Calculated properties

1L-Ga₂Se₃ (α-In₂Se₃ type), +1% in-plane biaxial strain, relaxed starting from a polar phase, metal coordination number 4 in the lower sublayer and 6 in the upper; LDA (remark: not checked against measurements); valence band maximum relative to the vacuum above: -6.248 eV; conduction band minimum relative to the vacuum above: -5.318 eV
Janus MoSSe monolayer (S-Mo-Se, Se facing up) on a single MoSe₂ layer in AbA CbC registry, atomic planes listed from the bottom, A/B/C for anions, layers strained to share one in-plane unit cell; rev-vdW-DF2 (remark: not checked against measurements); valence band maximum relative to the vacuum above: -4.839 eV; conduction band minimum relative to the vacuum above: -4.006 eV
a parallel bilayer of H-MoTe2 in AbA BcB stacking, sites lettered from the bottom, anions in capitals; LDA (remark: not checked against measurements); valence band maximum relative to the vacuum above: -5.086 eV; conduction band minimum relative to the vacuum above: -4.119 eV
monolayer InSe on a polar monolayer of α-In2Se3-type Ga2Te3, 1×1 on 1×1 cells, the polar layer strained to fit, the polar layer's dipole away from InSe, which lies on its sixfold side; HSE06 on r2SCAN+rVV10 geometries (remark: not checked against measurements); valence band maximum relative to the vacuum above (at 0.26 of the way from Γ to M): -5.351 eV; share of the valence band maximum on layer 1 from the bottom: 100 %; share of the valence band maximum on layer 2 from the bottom: 0.00 %; conduction band minimum relative to the vacuum above (at M): -4.760 eV; share of the conduction band minimum on layer 1 from the bottom: 96 %; share of the conduction band minimum on layer 2 from the bottom: 4 %
3-monolayer-thick WS₂ film stacked AbA/BcB/CbC from bottom to top, stacking order: bottom → top, anions: uppercase; optB86b-vdW (remark: not checked against measurements); valence band maximum relative to the vacuum above: -5.417 eV; conduction band minimum relative to the vacuum above: -4.181 eV
5-layer stack of MoS2 in AbA BcB CaC BcB AbA stacking, stacking order: bottom → top, anions: uppercase; rev-vdW-DF2 with spin-orbit coupling (remark: not checked against measurements); valence band maximum relative to the vacuum above (at Γ): -5.435 eV; share of the valence band maximum on layer 1 from the bottom: 4 %; share of the valence band maximum on layer 2 from the bottom: 24 %; share of the valence band maximum on layer 3 from the bottom: 45 %; share of the valence band maximum on layer 4 from the bottom: 24 %; share of the valence band maximum on layer 5 from the bottom: 4 %
stack of MoS2, WS2 and WS2 (bottom to top) in AbA CaC BcB stacking, atomic planes listed from the bottom, A/B/C for anions, layers strained to share one in-plane unit cell; rev-vdW-DF2 with spin-orbit coupling (remark: not checked against measurements); valence band maximum relative to the vacuum above (at Γ): -5.380 eV; share of the valence band maximum on layer 1 from the bottom: 20 %; share of the valence band maximum on layer 2 from the bottom: 61 %; share of the valence band maximum on layer 3 from the bottom: 19 %; conduction band minimum relative to the vacuum above (at 0.53 of the way from Γ to K): -4.322 eV; share of the conduction band minimum on layer 1 from the bottom: 31 %
antiparallel bilayer of boron phosphide on MoS2 in AbA Cb stacking, atomic planes listed from the bottom, A/B/C for anions, layers strained to share one in-plane unit cell; rev-vdW-DF2 with spin-orbit coupling (remark: not checked against measurements); valence band maximum relative to the vacuum above (at K): -5.314 eV; share of the valence band maximum on layer 1 from the bottom: 19 %; share of the valence band maximum on layer 2 from the bottom: 81 %; conduction band minimum relative to the vacuum above (at K): -4.410 eV; share of the conduction band minimum on layer 1 from the bottom: 11 %; share of the conduction band minimum on layer 2 from the bottom: 89 %
bilayer van der Waals heterostructure of PtS₂ on GaS with parallel AbbA CaB stacking, atomic planes listed from the bottom, A/B/C for anions, layers strained to share one in-plane unit cell; r2SCAN+rVV10 (remark: not checked against measurements); valence band maximum relative to the vacuum above (at 0.23 of the way from Γ to K): -6.284 eV; share of the valence band maximum on layer 1 from the bottom: 54 %; share of the valence band maximum on layer 2 from the bottom: 46 %; conduction band minimum relative to the vacuum above (at 0.46 of the way from Γ to M): -4.647 eV; share of the conduction band minimum on layer 1 from the bottom: 3 %; share of the conduction band minimum on layer 2 from the bottom: 97 %
a 5-layer stack of WSe2 in AbA BcB AbA CaC AcA stacking, sites lettered from the bottom, anions in capitals; rev-vdW-DF2 (remark: not checked against measurements); valence band maximum relative to the vacuum above: -5.023 eV; conduction band minimum relative to the vacuum above: -3.998 eV
WSe₂/MoSe₂/WSe₂ van der Waals heterostructure with the bottom-to-top stacking sequence AbA/BcB/CbC, atomic planes listed from the bottom, A/B/C for anions, layers strained to share one in-plane unit cell; rev-vdW-DF2 with spin-orbit coupling (remark: not checked against measurements); valence band maximum relative to the vacuum above (at K): -5.093 eV; share of the valence band maximum on layer 1 from the bottom: 0.00 %; share of the valence band maximum on layer 2 from the bottom: 2 %; share of the valence band maximum on layer 3 from the bottom: 98 %; conduction band minimum relative to the vacuum above (at 0.56 of the way from Γ to K): -4.142 eV; share of the conduction band minimum on layer 1 from the bottom: 30 %
monolayer GeSe in the SnS structure, initially polar structure relaxed at -2% zigzag strain and fixed armchair cell length; r2SCAN+rVV10 (remark: not checked against measurements); valence band maximum relative to the vacuum above (at 0.80 of the way from Γ to X): -4.849 eV; conduction band minimum relative to the vacuum above (at 0.77 of the way from Γ to Y): -3.449 eV
1L-In₂S₃ (α-In₂Se₃ type), +2% in-plane biaxial strain, relaxed starting from a polar phase, metal coordination number 4 in the lower sublayer and 6 in the upper; r2SCAN+rVV10 (remark: not checked against measurements); valence band maximum relative to the vacuum above (at 0.35 of the way from Γ to M): -7.478 eV; conduction band minimum relative to the vacuum above (at Γ): -5.957 eV
AbC AcB-stacked antiparallel bilayer SnS₂, under a normal load of 1 GPa, stacking sequence read from the bottom, uppercase = anion; rev-vdW-DF2 (remark: not checked against measurements); valence band maximum relative to the vacuum above: -6.869 eV; conduction band minimum relative to the vacuum above: -5.536 eV
a bilayer of α-In2Se3-type Ga2S3 (fourfold side down) in AbBcA BaAcB stacking, sites lettered from the bottom, anions in capitals; r2SCAN+rVV10 (remark: not checked against measurements); valence band maximum relative to the vacuum above (at 0.31 of the way from Γ to M): -7.160 eV; share of the valence band maximum on layer 1 from the bottom: 0.00 %; share of the valence band maximum on layer 2 from the bottom: 100 %; conduction band minimum relative to the vacuum above (at M): -6.520 eV; share of the conduction band minimum on layer 1 from the bottom: 98 %; share of the conduction band minimum on layer 2 from the bottom: 2 %
bilayer of WSSe (S-W-Se from the bottom) in AbA BcB stacking, stacking order: bottom → top, anions: uppercase; r2SCAN+rVV10 (remark: not checked against measurements); valence band maximum relative to the vacuum above (at Γ): -4.572 eV; share of the valence band maximum on layer 1 from the bottom: 80 %; share of the valence band maximum on layer 2 from the bottom: 20 %; conduction band minimum relative to the vacuum above (at K): -3.469 eV; share of the conduction band minimum on layer 1 from the bottom: 0.00 %; share of the conduction band minimum on layer 2 from the bottom: 100 %
monolayer SnSe in the SnS structure, biaxial strain of -1%, optimized from a polar starting geometry; r²SCAN (remark: not checked against measurements); valence band maximum relative to the vacuum above: -4.623 eV; conduction band minimum relative to the vacuum above: -3.275 eV
5-layer stack of BN in Ab Bc Ca Bc Ca stacking, stacking order: bottom → top, anions: uppercase; rev-vdW-DF2 (remark: not checked against measurements); valence band maximum relative to the vacuum above: -5.763 eV; conduction band minimum relative to the vacuum above: -1.631 eV
van der Waals heterostructure of monolayer WS₂ on polar monolayer Al₂Se₃ (α-In₂Se₃ structure), 2×2/√3×√3 stacking, 30° rotation, mismatch taken up by the polar layer, its sixfold-coordinated side facing WS₂ and its dipole pointing away; r2SCAN+rVV10 (remark: not checked against measurements); valence band maximum relative to the vacuum above (at Γ in the supercell's folded zone): -5.920 eV; share of the valence band maximum on layer 1 from the bottom: 4 %; share of the valence band maximum on layer 2 from the bottom: 96 %; conduction band minimum relative to the vacuum above (at M in the supercell's folded zone): -4.854 eV; share of the conduction band minimum on layer 1 from the bottom: 99 %; share of the conduction band minimum on layer 2 from the bottom: 1 %
SnS₂ on GaSe (antiparallel heterobilayer, AbbA BaC stacking), atomic planes listed from the bottom, A/B/C for anions, layers strained to share one in-plane unit cell; HSE06 on r2SCAN+rVV10 geometries (remark: not checked against measurements); valence band maximum relative to the vacuum above (at 0.24 of the way from Γ to K): -6.361 eV; share of the valence band maximum on layer 1 from the bottom: 94 %; share of the valence band maximum on layer 2 from the bottom: 6 %; conduction band minimum relative to the vacuum above (at M): -5.046 eV; share of the conduction band minimum on layer 1 from the bottom: 2 %; share of the conduction band minimum on layer 2 from the bottom: 98 %
1L-SnS (SnS-type), biaxial strain of +2%, optimized from a polar starting geometry; LDA (remark: not checked against measurements); valence band maximum relative to the vacuum above: -4.756 eV; conduction band minimum relative to the vacuum above: -3.506 eV
parallel bilayer of HfS2 on H-MoTe2 in AbA BcA stacking, atomic planes listed from the bottom, A/B/C for anions, layers strained to share one in-plane unit cell; r2SCAN+rVV10 (remark: not checked against measurements; rough, as the gap is nearly or fully closed); valence band maximum relative to the vacuum above (at K): -5.246 eV; share of the valence band maximum on layer 1 from the bottom: 100 %; share of the valence band maximum on layer 2 from the bottom: 0.00 %; conduction band minimum relative to the vacuum above (at M): -5.192 eV; share of the conduction band minimum on layer 1 from the bottom: 2 %; share of the conduction band minimum on layer 2 from the bottom: 98 %
AbC AcB-stacked antiparallel bilayer PtSe₂, under a normal load of 1 GPa, stacking sequence read from the bottom, uppercase = anion; r2SCAN+rVV10 (remark: not checked against measurements); valence band maximum relative to the vacuum above (at 0.21 of the way from Γ to K): -5.299 eV; share of the valence band maximum on layer 1 from the bottom: 53 %; share of the valence band maximum on layer 2 from the bottom: 47 %; conduction band minimum relative to the vacuum above (at 0.50 of the way from Γ to M): -4.549 eV; share of the conduction band minimum on layer 1 from the bottom: 46 %; share of the conduction band minimum on layer 2 from the bottom: 54 %
3-layer stack of GaSe in AbbA BaaB AbbA stacking, stacking order: bottom → top, anions: uppercase; r2SCAN+rVV10 (remark: not checked against measurements); valence band maximum relative to the vacuum above (at 0.11 of the way from Γ to K): -5.584 eV; share of the valence band maximum on layer 1 from the bottom: 25 %; share of the valence band maximum on layer 2 from the bottom: 50 %; share of the valence band maximum on layer 3 from the bottom: 25 %; conduction band minimum relative to the vacuum above (at Γ): -3.745 eV; share of the conduction band minimum on layer 1 from the bottom: 30 %
monolayer NbOBr₂ in the NbOI₂ structure, at +4% strain along the metal-oxygen chain axis with the other axis held, relaxed from a polar start; LDA (remark: not checked against measurements); valence band maximum relative to the vacuum above: -5.813 eV; conduction band minimum relative to the vacuum above: -4.815 eV
a bilayer of α-In2Se3 (fourfold side up) on α-In2Se3 (fourfold side down) in AbBcA BaCcB stacking, under a vertical pressure of 4 GPa, sites lettered from the bottom, anions in capitals; LDA (remark: not checked against measurements; a layer's own planes slip at some shifts, so it may keep its form only by symmetry); valence band maximum relative to the vacuum above: -4.780 eV; conduction band minimum relative to the vacuum above: -4.595 eV
an antiparallel bilayer of HfSe2 in AbC AcB stacking, under a vertical pressure of 1 GPa, sites lettered from the bottom, anions in capitals; rev-vdW-DF2 (remark: not checked against measurements); valence band maximum relative to the vacuum above: -5.578 eV; conduction band minimum relative to the vacuum above: -5.169 eV
bilayer of GaSe-type In2SSe (Se-In-In-S from the bottom) on InSe in AbbA BccB stacking, atomic planes listed from the bottom, A/B/C for anions, layers strained to share one in-plane unit cell; rev-vdW-DF2 (remark: not checked against measurements); valence band maximum relative to the vacuum above: -6.127 eV; conduction band minimum relative to the vacuum above: -5.129 eV
bilayer of WSSe (S-W-Se from the bottom) on MoSSe (Se-Mo-S from the bottom) in AbA CaC stacking, atomic planes listed from the bottom, A/B/C for anions, layers strained to share one in-plane unit cell; rev-vdW-DF2 with spin-orbit coupling (remark: not checked against measurements); valence band maximum relative to the vacuum above (at Γ): -4.735 eV; share of the valence band maximum on layer 1 from the bottom: 48 %; share of the valence band maximum on layer 2 from the bottom: 52 %; conduction band minimum relative to the vacuum above (at 0.55 of the way from Γ to K): -3.807 eV; share of the conduction band minimum on layer 1 from the bottom: 62 %; share of the conduction band minimum on layer 2 from the bottom: 38 %
two-layer vdW heterostructure stacked AbA BcB with MoSe₂ beneath WSSe (S-W-Se from the bottom), atomic planes listed from the bottom, A/B/C for anions, layers strained to share one in-plane unit cell; r2SCAN+rVV10 (remark: not checked against measurements); valence band maximum relative to the vacuum above (at Γ): -4.761 eV; share of the valence band maximum on layer 1 from the bottom: 47 %; share of the valence band maximum on layer 2 from the bottom: 53 %; conduction band minimum relative to the vacuum above (at K): -3.640 eV; share of the conduction band minimum on layer 1 from the bottom: 0.00 %; share of the conduction band minimum on layer 2 from the bottom: 100 %
an NbOI2-type monolayer of NbOCl2, relaxed from a polar start; PBEsol (remark: not checked against measurements); valence band maximum relative to the vacuum above: -5.929 eV; conduction band minimum relative to the vacuum above: -5.158 eV
single-layer CuInP₂S₆ with the CuInP₂S₆ structure, relaxed from a polar start, dipole pointing up; r²SCAN (remark: not checked against measurements; another form is lower than the polar one); valence band maximum relative to the vacuum above: -6.008 eV; conduction band minimum relative to the vacuum above: -3.954 eV